When As4 Be1 Ge1 Si1 Zn1 [I-4, #82] is calculated with GGA-PBEsol (remark: doubtful), the direction-averaged optical dielectric constant is 13.19 and the orientationally averaged refractive index in the long-wavelength limit is 3.632. When As1 Cs1 O8 P1 Ta1 [Cm, #8] is calculated with GGA-PBEsol, the direction-averaged optical dielectric constant is 3.110 and the orientationally averaged refractive index in the long-wavelength limit is 1.764. When Bi1 K1 Se1 Te1 [R3m, #160] is calculated with GAM (remark: doubtful), the direction-averaged optical dielectric constant is 10.29 and the orientationally averaged refractive index in the long-wavelength limit is 3.207. We ran GGA-PBEsol on Ca2ZnN2 [I4/mmm] (remark: doubtful) and found that its direction-averaged optical dielectric constant is 6.454 and its orientationally averaged refractive index in the long-wavelength limit is 2.540. We ran GGA-PBEsol on Li4Mg4BiAs3 [P-43m] (remark: doubtful) and found that its direction-averaged optical dielectric constant is 9.040 and its orientationally averaged refractive index in the long-wavelength limit is 3.007. When Ga1 N5 Sc4 [Immm, #71] is calculated with GGA-PBEsol (remark: doubtful), the direction-averaged optical dielectric constant is 10.97 and the orientationally averaged refractive index in the long-wavelength limit is 3.313. We ran GGA-PBEsol on Cs3Rb2CuBiSb [R3m] (remark: doubtful) and found that its direction-averaged optical dielectric constant is 7.641 and its orientationally averaged refractive index in the long-wavelength limit is 2.764. We ran SG4 on AgAuS2 [P21/c] (remark: doubtful) and found that its direction-averaged optical dielectric constant is 12.49 and its orientationally averaged refractive index in the long-wavelength limit is 3.534. We ran r²SCAN on BaLuAuTe3 [Cmcm] (remark: doubtful) and found that its direction-averaged optical dielectric constant is 8.712 and its orientationally averaged refractive index in the long-wavelength limit is 2.952. We ran GGA-PBEsol on O6 Sn2 Ti1 Zr1 [I4mm, #107] and found that its direction-averaged optical dielectric constant is 6.896 and its orientationally averaged refractive index in the long-wavelength limit is 2.626. When Ba1 S1 Sr2 Te2 [C2/c, #15] is calculated with GGA-PBEsol, the direction-averaged optical dielectric constant is 5.865 and the orientationally averaged refractive index in the long-wavelength limit is 2.422. We ran GGA-PBEsol on Al1 Li1 O6 Si2 [C222, #21] and found that its direction-averaged optical dielectric constant is 2.399 and its orientationally averaged refractive index in the long-wavelength limit is 1.549. In experiments on Al1 Li1 O6 Si2 (spodumene, C2/c), the refractive index is 1.666 (at 589 nm). We ran AK13 on Sr2PdTeO6 [C2/m] and found that its direction-averaged optical dielectric constant is 4.244 and its orientationally averaged refractive index in the long-wavelength limit is 2.060. When Br4 Cs2 Pb1 [C2/m, #12] is calculated with GGA-PBEsol (remark: doubtful), the direction-averaged optical dielectric constant is 3.749 and the orientationally averaged refractive index in the long-wavelength limit is 1.936. We ran r²SCAN on ScGaAl2N4 [Pm] and found that its direction-averaged optical dielectric constant is 5.101 and its orientationally averaged refractive index in the long-wavelength limit is 2.259. When Cl1 I3 K4 [Pm-3m, #221] is calculated with DFT-LDA, the direction-averaged optical dielectric constant is 2.953, the orientationally averaged refractive index in the long-wavelength limit is 1.718 and the optical birefringence (extraordinary minus ordinary) is 0.000. When Cl3 K2 Rb1 [Immm, #71] is calculated with GGA-PBEsol, the direction-averaged optical dielectric constant is 2.388 and the orientationally averaged refractive index in the long-wavelength limit is 1.545. When As1 O6 P1 Sc2 [R3m, #160] is calculated with GGA-PBEsol, the direction-averaged optical dielectric constant is 3.962, the orientationally averaged refractive index in the long-wavelength limit is 1.990 and the optical birefringence (extraordinary minus ordinary) is -0.139. When Lu1 Mg3 N3 O3 Sc2 [C2/m, #12] is calculated with GGA-PBEsol (remark: doubtful), the direction-averaged optical dielectric constant is 7.917 and the orientationally averaged refractive index in the long-wavelength limit is 2.814. We ran EV93 on Ag1 Br4 Cs1 Cu1 Li1 [C2, #5] and found that its direction-averaged optical dielectric constant is 2.902 and its orientationally averaged refractive index in the long-wavelength limit is 1.704. When Ag2 Cu1 In1 Se4 Ti1 [P-42m, #111] is calculated with GGA-PBEsol (remark: doubtful), the direction-averaged optical dielectric constant is 9.083 and the orientationally averaged refractive index in the long-wavelength limit is 3.014. When RbNbCl6 [R-3m] is calculated with GGA-PBEsol, the direction-averaged optical dielectric constant is 3.554 and the orientationally averaged refractive index in the long-wavelength limit is 1.885. We ran GGA-PBEsol on C1 N4 Na4 Si1 [C2/m, #12] (remark: doubtful) and found that its direction-averaged optical dielectric constant is 3.462 and its orientationally averaged refractive index in the long-wavelength limit is 1.861. We ran GGA-PBEsol on O8 Ti1 Zr3 [Immm, #71] and found that its direction-averaged optical dielectric constant is 5.764 and its orientationally averaged refractive index in the long-wavelength limit is 2.401.